First-principles data

| Crystal | Symmetry | System | observed | Theory | Remark | Result |
|---|---|---|---|---|---|---|
| Ba2TiSnO6 | P4/mmm | +2% uniaxial strain along [001] | - | DFT-PBE | - | lattice constant a 5.765 Å; c-axis length 4.202 Å; mass density 6.387 g cm⁻³; average nearest-neighbor distance 2.197 Å; distance from barium to the closest atom in its first coordination shell 2.883 Å; d_max from Ba to its first coordination shell 2.928 Å |
| ScYAl2O6 | R3 | - | - | mBJ | doubtful | hole effective mass (harmonic mean over directions) 1.248 mₑ |
| CdHgZnS3 | P3m1 | - | - | PBE+D3(BJ) | - | E_form -0.62 eV per atom |
| Pb2FeNbO6 | P4/mmm | +0.8% uniaxial strain along [001] | - | PET-OMat-S (machine-learned potential) | - | strain energy Es 0.464 meV per atom; uniaxial stress σ (positive in tension) 1.419 GPa |
| 4H-Ge | P63/mmc | +2.25% biaxial strain in the (0001) plane, other dimensions held | - | PBE0 | doubtful: the step to a band edge, which was taken from another method's bands, may not hold here | theoretical band-gap energy 0.36 eV |
| InGaSeTe | P4/mmm | - | - | DFT-PBE | without LO-TO splitting | top zone-centre optical mode 155 cm^-1 |
| TaNb2VO10 | Pm | - | - | DFT-PBEsol | - | E_form -2.63 eV per atom |
| WCo2Ni2Si7 | R3m | -0.5% biaxial strain in the (0001) plane | - | DFT-PBEsol | - | volume 13.0 A^3/atom |
| FeF2 | P42/mnm | -1% uniaxial strain along [110] | FeF2 (amorphous): saturation moment per atom 1.3 μB (film, approximate; saturated at high field, below 21 K, magnetization) | DFT-PBEsol | not the ground state | total magnetic moment per atom 1.33 μB per atom |
| MnI2 | C2/m | +0.8% uniaxial strain along [010] | unstrained MnI2 (trigonal, P-3m1): ordered moment 4.6 μB (for Mn, 1.3 K) | rev-vdW-DF2 | - | hole effective mass (harmonic mean over directions) 0.667 mₑ; maximum local spin moment 4.298 Bohr magnetons; strain energy Es 0.270 meV per atom; uniaxial stress σ (positive in tension) 0.341 GPa |
| LaCrO3 | Pm-3m | - | LaCrO3 (perovskite, Pnma): ordered moment 2.8 μB (for Cr) | DFT-PBEsol | not the ground state | maximum local spin moment 2.186 Bohr magnetons |
| Ge9Si | R3m | -1.5% biaxial strain in the (0001) plane | - | DFT-r2SCAN | - | volume 22.0 A^3/atom |
| Cs2CdPbCl6 | Fm-3m | - | - | PBEsol+D3 | - | volume 31.0 A^3/atom |
| W3MoSe6Te2 | Pmm2 | - | - | PET-OMat-S+D3(BJ) (machine-learned potential) | - | B0 53 GPa |
| Si4C3Ge | R3m | - | - | WC | doubtful: it includes the strain energy of another functional's geometry | E_form 0.04 eV per atom |
| AgIn | Pm-3m | - | - | PBEsol+SOC | doubtful: it includes the strain energy of another functional's geometry | relative energy E_rel (reference: P4/mmm structure) 28.16 meV per atom |
| PbZnSSe | R3m | - | - | DFT-PBEsol | - | E_form -0.46 eV per atom |
| IrMoO5 | Amm2 | +2.4% biaxial strain in the (001) plane, other dimensions held | - | DFT (LDA) | - | D(E) averaged from about 0.2 eV below to about 0.2 eV above EF 0.304 states/eV per atom; strain energy Es 27.94 meV per atom; average in-plane normal stress (+ tensile, − compressive) 13.63 GPa |
| HoIr2Sn2 | I4/mmm | - | - | MACE-MPA-0 (machine-learned potential) | - | lowest zone-center optical phonon frequency (negative if imaginary) 64.17 cm^-1 |
| TaZr5C4Si2 | P-3m1 | - | - | PBE+SOC | - | D(E) averaged from about 0.4 eV below to about 0.4 eV above EF 0.281 states/eV per atom |
| ferrite (Fe) | - | - | shear modulus 81.6 GPa (bcc), Young's modulus 210 GPa (α, 293 K), C11 241 GPa (α, 298 K), C12 140 GPa (α, 298 K), C44 116 GPa (bcc, 250 K), Poisson's ratio 0.28 (welded) | MACE-MPA-0 (machine-learned potential) | - | polycrystalline shear modulus in the Voigt-Reuss-Hill approximation 98.89 GPa; VRH Young's modulus 255.5 GPa; second-order elastic constant C11 292.3 GPa; second-order elastic constant C12 160.6 GPa; second-order elastic constant C44 129.8 GPa; isotropic Poisson ratio (VRH) 0.292 |
| HfCl4 | P2/c | +0.5% uniaxial strain along [001] | - | HSE06@PBE | - | theoretical band-gap energy 5.36 eV |
| LaMn4Ga8 | I4/mmm | - | - | DFT-PBE | doubtful: it includes the strain energy of another functional's geometry | E_form -0.25 eV per atom |
| Ga3PAs2 | P3m1 | at 2 GPa | - | DFT-PBE | - | hole effective mass (harmonic mean over directions) 0.135 mₑ |